Calculated properties

formula & system & theory & remark & energy of molecular adsorption, with negative values meaning bound [eV] \\
\hline
non-crystalline SiO2 with 4.1 surface OH groups per square nanometer & Mo(CO)6 adsorbed on a full inhibitor layer of butanoic acid (bound by nPrCOOH + OH* → C4H7O2* + H2O; 3.4 per nm²), 1.45 nm² of surface per supercell & ωB97M-V//r2SCAN+rVV10 & not checked against measurements; one patch of a glass that a learned potential made; the slab has a lower form & -0.59 \\